Q: What does r2SCAN+rVV10 give for C14H8ClCuN4 [P2/c]?
A: The V_zz at the Cu nucleus is 5.65 ×10²¹ V/m², the η_Q(Cu) is 0.49, the absolute value of the nuclear quadrupole coupling constant of copper is 30.1 MHz, the frequency of the uppermost Cu NQR line is 15.6 MHz, the V_zz at the Cl nucleus is -6.78 ×10²¹ V/m² and the η_Q(Cl) is 0.94.

Task: estimate the DFT (r2SCAN) result for Sr2PdSn6 [Amm2].
Answer: V_zz at the Pd nucleus -4.83 ×10²¹ V/m², η_Q(Pd) 0.27, absolute value of the nuclear quadrupole coupling constant of palladium 77.0 MHz and frequency of the uppermost Pd NQR line 22.8 MHz

Q: What does DFT (r2SCAN) give for Ag2RhIn [P4/mmm]?
A: The V_zz at the Ag nucleus is 7.91 ×10²¹ V/m², the η_Q(Ag) is 0.49, the V_zz at the Rh nucleus is -5.09 ×10²¹ V/m², the η_Q(Rh) is 0.00, the V_zz at the In nucleus is 10.0 ×10²¹ V/m² and the η_Q(In) is 0.00.

Task: estimate the DFT (r2SCAN) result for Ni2Zn2Al [Imma].
Answer: V_zz at the Ni nucleus -1.71 ×10²¹ V/m², η_Q(Ni) 0.45, absolute value of the nuclear quadrupole coupling constant of nickel 6.71 MHz, frequency of the uppermost Ni NQR line 3.47 MHz, V_zz at the Al nucleus 2.61 ×10²¹ V/m² and η_Q(Al) 0.45

Q: What does r2SCAN+rVV10 give for Tl3LaPu2S6 [C2/m]?
A: The V_zz at the La nucleus is 6.86 ×10²¹ V/m², the η_Q(La) is 0.17, the absolute value of the nuclear quadrupole coupling constant of lanthanum is 34.2 MHz and the frequency of the uppermost La NQR line is 7.30 MHz.

Task: estimate the DFT (r2SCAN) result for FeNi2P [Pnma].
Answer: V_zz at the P nucleus 1.79 ×10²¹ V/m² and η_Q(P) 0.05

Task: estimate the DFT (r2SCAN) result for K2SnO3 [Pnma].
Answer: V_zz at the K nucleus 1.79 ×10²¹ V/m², η_Q(K) 0.40, absolute value of the nuclear quadrupole coupling constant of potassium 2.60 MHz, frequency of the uppermost K NQR line 1.34 MHz, V_zz at the Sn nucleus -8.08 ×10²¹ V/m² and η_Q(Sn) 0.49

Q: What does DFT (r2SCAN) give for K2Cr2TiS6 [C2/m]?
A: The V_zz at the K nucleus is -3.07 ×10²¹ V/m², the η_Q(K) is 0.04, the absolute value of the nuclear quadrupole coupling constant of potassium is 4.48 MHz, the frequency of the uppermost K NQR line is 2.24 MHz, the V_zz at the Cr nucleus is -0.62 ×10²¹ V/m² and the η_Q(Cr) is 0.62.

Q: What does DFT (r2SCAN) give for La4YMg2 [R-3m]?
A: The V_zz at the Y nucleus is -1.25 ×10²¹ V/m², the η_Q(Y) is 0.00 and the V_zz at the Mg nucleus is 0.01 ×10²¹ V/m².

Q: What does DFT (r2SCAN) give for Nb2Ni9Au [P4/mmm]?
A: The V_zz at the Nb nucleus is 0.71 ×10²¹ V/m², the η_Q(Nb) is 0.00, the absolute value of the nuclear quadrupole coupling constant of niobium is 5.49 MHz and the frequency of the uppermost Nb NQR line is 0.915 MHz.

Q: What does DFT (r2SCAN) give for MgTiCu4Zn2 [P4/mmm]?
A: The V_zz at the Mg nucleus is 0.16 ×10²¹ V/m², the η_Q(Mg) is 0.00, the absolute value of the nuclear quadrupole coupling constant of magnesium is 0.775 MHz, the frequency of the uppermost Mg NQR line is 0.233 MHz, the V_zz at the Ti nucleus is -1.16 ×10²¹ V/m² and the η_Q(Ti) is 0.00.

Task: estimate the r2SCAN+U result for NiSbAsO6 [P-31c].
Answer: V_zz at the O nucleus -12.9 ×10²¹ V/m², η_Q(O) 0.45, absolute value of the nuclear quadrupole coupling constant of oxygen 7.98 MHz and frequency of the uppermost O NQR line 2.31 MHz

Q: What does r2SCAN+rVV10 give for ZnIn2Cl4 [P21/m]?
A: The V_zz at the Zn nucleus is -0.94 ×10²¹ V/m², the η_Q(Zn) is 0.30, the absolute value of the nuclear quadrupole coupling constant of zinc is 2.77 MHz and the frequency of the uppermost Zn NQR line is 0.816 MHz.

Task: estimate the DFT (r2SCAN) result for Nb6IrPt [Pm-3].
Answer: V_zz at the Nb nucleus 8.56 ×10²¹ V/m², η_Q(Nb) 0.32, absolute value of the nuclear quadrupole coupling constant of niobium 66.2 MHz, frequency of the uppermost Nb NQR line 10.9 MHz, V_zz at the Ir nucleus 0.00 ×10²¹ V/m² and V_zz at the Pt nucleus 0.00 ×10²¹ V/m²

Q: What does r2SCAN+rVV10 give for Sr2PaNpS6 [P21/c]?
A: The V_zz at the Sr nucleus is -3.99 ×10²¹ V/m², the η_Q(Sr) is 0.63, the absolute value of the nuclear quadrupole coupling constant of strontium is 29.4 MHz and the frequency of the uppermost Sr NQR line is 4.74 MHz.

Q: What does DFT (r2SCAN) give for KSb4O6I [P6/mmm]?
A: The V_zz at the I nucleus is 2.88 ×10²¹ V/m², the η_Q(I) is 0.00, the absolute value of the nuclear quadrupole coupling constant of iodine is 47.8 MHz and the frequency of the uppermost I NQR line is 14.3 MHz.